compound	symmetry	method	result
RbFeO(SO4)	Pca21	r²SCAN	magnetic moment 0.00 μB per atom
K2FeAlO4	Pc	r2SCAN+U	volume 15.3 Å³ per atom